## NaCrVF6 (R3, No. 146)
r²SCAN+U results
theoretical density: 3.43 g/cm^3

## LaPtSi2 (Cmcm, No. 63)
r²SCAN results
G: 65 GPa
Young's modulus (Y): 166 GPa

## BaSr2Ag3P3 (P6_3/mmc, No. 194)
r²SCAN results
theoretical density: 5.55 g/cm^3
formation energy with respect to competing phases: 1 meV atom⁻¹
cohesive energy: 3.60 eV per atom

## AlP3O9 (P-6c2, No. 188)
r²SCAN results
theoretical density: 2.59 g/cm^3
formation energy with respect to competing phases: 22 meV atom⁻¹
cohesive energy: 5.56 eV per atom
lab value: AlP3O9 (phase not stated): density 2.779 g/cm³

## ilmenite-type CoTiO3, element: Co
PBEsol+U+V (U and V by linear response) results
highest PBEsol+U+V on-site magnetic moment: 2.60 μB

## double perovskite Bi2FeCrO6
r²SCAN+U results
theoretical density: 8.42 g/cm^3
formation energy with respect to competing phases: 20 meV atom⁻¹

## Rb3TaSe5 (P6_3/m, No. 176)
r²SCAN+rVV10 results
magnetic moment per atom: 0.00 μB/atom

## layered double perovskite Cs4MnSb2Cl12
a test of r²SCAN+U+rVV10's magnetic order (no splitting calculated) results
mean AM spin splitting at the HSE06 level: 0.000 eV

## TiCoH (Pmma, No. 51)
r²SCAN results
magnetic moment per atom: 0.00 μB/atom

## LiMnVF6 (P-31c, No. 163)
GGA-PBE results
ΔH_f: -2.71 eV per atom

## ScPd (Pnma, No. 62)
r²SCAN results
G: 33 GPa
Young's modulus (Y): 90 GPa

## V3AsN (Cmcm, No. 63), NSP calculation
r²SCAN results
cell volume per atom: 11.8 Å³/atom